- amorphous InGaZnO4 of low density (4.75 g/cm³), O atom (bonded to 1 In, 1 Ga and 2 Zn; 2.68 Å from the defect) at interstitial H (charge -1; as a hydroxyl; nearest metals In at 2.5 Å, Zn at 2.5 Å, In at 2.8 Å, Ga at 2.9 Å and In at 3.0 Å): r²SCAN (remark: not checked against measurements; a learned potential made the glass; metals trap two of the electrons, and in HSE06 such forms are almost never as stable as charge +1; without the cell's charged background, about 0.2 eV higher per unit of positive charge; with the core hole its sign may differ) initial-state O 1s core-level shift (CLS) from the mean O binding energy in the defect-free film 0.32 eV, O 1s binding energy shift in the initial-state approximation, relative to the same atom without the defect -0.39 eV
- the reaction SiCl2F* → SiCl2* + F* on Si-terminated C54-TiSi2(111): r2SCAN+rVV10//rev-vdW-DF2 (remark: not checked against measurements) ΔE_rxn (species adsorbed separately) 0.39 eV
- 4H-SiC in P63mc, P on Si's site next to interstitial H, 4H polytype, charge +1, spin 1/2, on the hexagonal site of Si, about C3v symmetry, nucleus: C with 1 P at 1.77 Å and 3 Si at 1.92 to 1.93 Å, 1.77 Å from the atom with the most spin, mean of 3 alike: HSE06 (remark: this charge is never the stable one) smallest-magnitude principal value of the ¹³C hyperfine tensor 9.31 MHz, principal ¹³C hyperfine coupling constant of intermediate magnitude 9.71 MHz, largest-magnitude principal value of the ¹³C hyperfine tensor 24.4 MHz, core-polarization contribution to the ¹³C isotropic hyperfine coupling constant -3.04 MHz
- PF2 adsorbed on Si-terminated Mo3Si(110): rev-vdW-DF2 Bader charge on the adsorbate (net) -0.57 e, work function change upon adsorption at one adsorbate per 1.35 nm² 0.44 eV, highest adsorbate normal-mode frequency (harmonic approximation) 732 1/cm
- sapphire (Al2O3), substitutional N impurity at the O site (NO), -1 charge state, 1 × 10²⁰ defects per cm³, excluding scattering by free carriers, isotropic average: PBEsol (partly with r2SCAN force constants) + T-matrix and Boltzmann transport (remark: the same calculation in r2SCAN missed its lab check on dopants that give free carriers; the defect's scattering is probably a little low) relative reduction in κ_ph (300 K) 3.5 %, additional thermal resistivity at 300 K 0.98 m K/kW
- gaseous SnMeI3, name: triiodo(methyl)tin: ωB97X-D3(BJ) charge on the Sn atom from Hirshfeld population analysis (HPA) 0.37 e, Hirshfeld fragment charge of the CH3 ligand -0.04 e, net charge on each I atom from Hirshfeld population analysis -0.11 e
- gas-phase ion-pair formation e⁻ + MgH(tBu) → Mg(tBu)⁺ + H⁻ + e⁻: r2SCAN-D4//ωB97X-D3(BJ) (remark: not checked against measurements) reaction threshold energy from thermochemistry at 0 K 8.32 eV
- Cu3Pd in Pm-3m, 1/6[11-2](111) slip, interplanar spacing 2.12 Å at the slip plane: RPBE on r2SCAN geometries (remark: not checked against measurements) unstable stacking energy, atoms relaxed only perpendicular to the fault plane 157 mJ/m², γ-surface energy at the full slip vector, atoms relaxed only perpendicular to the slip plane 102 mJ/m²
- gaseous Fe(CO)4(SMe2), name: tetracarbonyl(dimethyl sulfide)iron: B2GP-PLYP-D3(BJ)//ωB97X-D3(BJ) (remark: not checked against measurements; the double hybrid and the other functionals disagree) vertical ionisation energy (VIE) 8.77 eV, adiabatic ionisation energy 8.28 eV
- amorphous SiO2 with 4.1 OH/nm², reaction [C2H3O2]* + MoO2Cl2 → Cl* + [C2H3O2]MoO2Cl at a full inhibitor layer of acetic acid (bound by AcOH + OH* → C2H3O2* + H2O; 3.4 per nm²), less one molecule per cell,, 10 Pa gas pressure, 1.45 nm² cell: transition-state theory on HSE06-D3(BJ)//r2SCAN+rVV10 (remark: not checked against measurements; one patch of a glass that a learned potential made; the slab has a lower form; with estimated vibrations) log10 of the site-normalized net reaction rate in s⁻¹ at 250 °C, with competing channels neglected -7.1, log10 of the site-normalized net reaction rate in s⁻¹ at 400 °C, with competing channels neglected -5.6, log10 of the site-normalized net reaction rate in s⁻¹ at 550 °C, with competing channels neglected -4.7
- the reaction Mo((CH3)3CN)2(N(CH3)2)2* + H* → Mo((CH3)3CN)2(N(CH3)2)* + HN(CH3)2* on Si-terminated tetragonal MoSi2(112): optB88-vdW//rev-vdW-DF2 (remark: this method puts whole depositions too far uphill) ΔE_rxn (species adsorbed separately) -0.95 eV
- hydroxylated wurtzite ZnO(0001), with 5.6 bridging OH per nm², reaction O-H* + Hf(NMe2)4 → O-Hf(NMe2)3* + HNMe2 (Hf(NMe2)4 = tetrakis(dimethylamido)hafnium), 1.08 nm² cell, gas at 10 Pa: transition-state theory on rev-vdW-DF2//r2SCAN+rVV10 (remark: not checked against measurements; the polar slab has an unscreened field) E_a for desorption of the gaseous product (Arrhenius, 250 °C) 0.55 eV, log10 of the rate coefficient for desorption of the gaseous product in s⁻¹ at 250 °C 13.0
- TiN in Fm-3m, pulled along [100] under a steady isostatic pressure of 4 GPa, otherwise free to deform, stress and strain zeroed after pressurization: r²SCAN transverse strain perpendicular to the loading direction and to [010] at 1% tensile strain -0.2 %, transverse strain perpendicular to the loading direction and to [010] at 2.5% tensile strain -0.4 %, transverse strain perpendicular to the loading direction and to [010] at 5% tensile strain -0.8 %, transverse strain perpendicular to the loading direction and to [010] at 7.5% tensile strain -1.1 %
- clean (0001) facet of Ru, reaction [C4H7O2]* + HfCl4 → Cl* + [C4H7O2]HfCl3* at a full inhibitor layer of butanoic acid (bound by nPrCOOH → C4H7O2* + ½ H2; 6.3 per nm²), 10 Pa gas pressure, 1.57 nm² cell: transition-state theory on optB88-vdW//r2SCAN+rVV10 (remark: not checked against measurements; from a constrained structure, not a true saddle; the final products' energy is unknown; with estimated vibrations) log10 of the site-normalized net reaction rate in s⁻¹ at 150 °C, with competing channels neglected -46.1, log10 of the site-normalized net reaction rate in s⁻¹ at 250 °C, with competing channels neglected -37.4, log10 of the site-normalized net reaction rate in s⁻¹ at 350 °C, with competing channels neglected -31.5
- the gas-phase reaction WO2Cl → WO2 + Cl: CCSD(T)//PBE0-D3(BJ) Δ_rH(298 K) 447.8 kJ mol⁻¹
- Pca2₁ ZrO2, (111)-oriented film, +2% biaxial strain: r2SCAN+rVV10 unit-cell volume per cation site 34.68 Å3, mean polar off-site displacement of the anion sublattice from fluorite 0.263 Å, σ_in-plane, mean (+ tensile, − compressive) 6.2 GPa
- clean (111) facet of Cu, reaction HfCl4 → HfCl3* + Cl* at a full inhibitor layer of (dimethylamino)dimethyl(octyl)silane (bound by SiMe2(nOct)(NMe2) → SiC12H28N* + ½ H2; 1.3 per nm²), 10 Pa gas pressure, 1.48 nm² cell: transition-state theory on optB88-vdW//r2SCAN+rVV10 (remark: not checked against measurements; from a constrained structure, not a true saddle; the inhibitors move aside, over an unknown barrier; the top may be a constrained point on the way into the layer; with estimated vibrations) k_B T² d ln k/dT for the reaction from the adsorbed state at 250 °C 0.73 eV, log10(k/s⁻¹) from the adsorbed state at 250 °C 5.0, log10 of the backward rate constant (s⁻¹) at 250 °C 4.6, lg(r_f / s⁻¹) per site, reverse reaction excluded, T = 250 °C -3.1
- Ag_W substitutional defect in amorphous WSi2, avg. over sites: PBEsol on r2SCAN geometries (remark: not checked against measurements; a learned potential made the glass) substitution energy relative to bulk Ag and bulk W 1.78 eV
- the (201)[010] symmetric tilt grain boundary in rutile SnO2: r²SCAN (remark: may depend on the cell's size) minimum O-O separation 2.44 Å, d_min(O-Sn) 1.99 Å, minimum Sn-Sn separation 3.09 Å
- NaTaO3 in its perovskite form, stress-free Pnma crystal, a ≤ b ≤ c along the pseudocubic cell edges: LDA (remark: this method missed its lab check) cell parameter a 3.845 Å, lattice parameter b 3.845 Å, unit-cell dimension c 3.849 Å, V per formula unit 56.91 Å3
- β-Si3N4 in P63/m, P on Si's site next to a vacancy of N, charge +1, spin 1/2, on the N site with 3 Si at a mean 1.74 Å, about C1 symmetry, nucleus: P with 3 N at 1.68 Å, part of the defect and with the most spin: PBEsol on HSE06 geometries (remark: this charge is never the stable one) net unpaired spin inside the atomic Voronoi polyhedron 0.263 electrons
- H-terminated Si0.5Ge0.5(100)-(2×1) with one H per dimer atom, etch step (*Ge)(*GeH)(*Si)SiH + HCl(g) → (*Ge)(*GeH)SiHCl + *SiH (HCl breaking the Si-Si back bond), silicon atom with starting bonds of 1.49 Å to hydrogen, 2.36 Å to silicon and 2.40 and 2.45 Å to germanium, losing the 2.36 Å bond, 1.22 nm² simulation cell: rev-vdW-DF2//r2SCAN+rVV10 (remark: not checked against measurements; one random arrangement of the alloy) adsorption energy of the pre-reaction complex (negative if exothermic) -0.18 eV, E(product) − E(separated reactants) -0.32 eV
- interstitial H near the interface of HfO2/SiO2 on Si(001), 0.7 Å into the Si from interface 1, the upper (001) face of Si against SiO2, bonded to 2 Si at charge +1, bonded to 1 Si at charge -1: HSE06 (remark: one site in one model; this method missed its lab check) spacing of the (q/q−1) and (q+1/q) charge transition levels, U_eff = ε(q/q−1) − ε(q+1/q), at q = 0 -0.01 eV
- wurtzite GaN, N on the Ga site (NGa), charge +1, spin 1/2, about C3v symmetry, nucleus: Ga with 4 N at 1.87 to 1.96 Å, 3.51 Å from the atom with the most spin, mean of 3 alike: HSE06 (remark: the isotropic part lacks core polarization) isotropic hf interaction constant a of ⁶⁹Ga -28.1 MHz, ⁶⁹Ga anisotropic hyperfine parameter b (A∥ = a + 2b) -0.78 MHz
- isolated neutral He–Hg atom pair, lowest electronic state found, head-on collision, vs. center-of-mass energy: scalar-relativistic ωB97M-V (remark: not checked against measurements) classical turning point at 1000 eV 0.3083 Å, classical turning point at 3000 eV 0.1874 Å
- O DB back-bonded to one Si near SiO2/Si(110), structure model 2, 3.6 Å from interface 2 on the amorphous SiO2 side: HSE06 (remark: one site in one model; shallow levels aren't counted; a metastable neutral radical may be missing) equilibrium charge state for any Fermi level position in the Si gap -1 e
- a-InGaO (In:Ga = 1:2), Ga atom (bonded to 5 O at 1.85 to 2.02 Å), sample 1, generated by quenching, no defect introduced: LAK on r2SCAN geometries (remark: such values missed their lab check; a learned potential made the glass; the sign means little, as η is near 1) ⁷¹Ga quadrupolar coupling constant C_Q 10.5 MHz
- trilayer MoS2/MoS2/WS2 (AbA/BaB/AbA, bottom layer first), stacking listed bottom to top, anions in uppercase, layers strained to a common in-plane lattice constant: LDA (remark: not checked against measurements; the LDA lacks long-range dispersion) binding energy per interface between layers 12.93 meV Å⁻²
- electron-impact ion-pair formation from gas-phase RhH(PF3)2 giving Rh(PF3)2⁺ and H⁻: r2SCAN-D4//ωB97X-D3(BJ) (remark: not checked against measurements) reaction threshold energy from thermochemistry at 0 K 9.57 eV
- reaction NiCp(NO)* → Ni(cyclo[CCHCHCHCH])(NO)* + H* on Ni(111): RPBE//rev-vdW-DF2 forward activation barrier from the adsorbed reactant 1.11 eV, saddle-point energy with respect to the gaseous reactant 0.55 eV
- bare RuAl(110), F atom (bonded to Al and Ru of the surface) of reacted XeF2 (split into Xe (on Ru), F (on Al) and F (on Al and Ru)), coverage 1.00 per nm²: RPBE ΔSCF on r2SCAN+rVV10 geometries (remark: its lab check passed, but had no case like this; other products may be lower) binding energy of the F 1s photoemission line (zero at the Fermi level, calibrated using one measured line) 684.03 eV
- gaseous InFI2⁻, doublet, anion of: fluorodiiodoindium: ωB97X-D3(BJ) mode 1 harmonic frequency (6 modes sorted low to high) 41 1/cm, mode 2 harmonic frequency (6 modes sorted low to high) 96 1/cm, mode 3 harmonic frequency (6 modes sorted low to high) 98 1/cm, mode 4 harmonic frequency (6 modes sorted low to high) 166 1/cm, mode 5 harmonic frequency (6 modes sorted low to high) 186 1/cm, mode 6 harmonic frequency (6 modes sorted low to high) 493 1/cm